formula & system & theory & remark & Rh 3d5/2 binding energy (referenced to the Fermi level, calibrated to one measured line) [eV] & XPS chemical shift of Rh 3d5/2 from the substrate component [eV] & Rh 3d5/2 initial-state shift vs. the substrate line [eV] & Rh 3d5/2 core-level shift from the substrate line (final-state part only) [eV] \\
\hline
adsorbate-free Rh (111) facet & surface Rh atom (bonded to 9 Rh, and to S of the adsorbate; 0.1 Å above the adsorbate-free surface's top heavy atom; one of 2 alike) beside intact adsorbed BuSH, coverage 1.01 per nm² & r2SCAN ΔSCF on r2SCAN+rVV10 geometries & its lab check passed, but had no case like this; at best metastable, as a reacted form is lower & 307.08 & -0.14 & -0.30 & 0.16 \\